Simulation summary

MgZnSn2O6 (#8) was studied in HSE06@PBE, where its calculated bandgap equals 3.34 eV.
Hg10SSe8Te (#8) was studied in Stillinger-Weber (force field), where its lowest optical phonon frequency at Γ (imaginary shown as negative) equals 34.01 1/cm.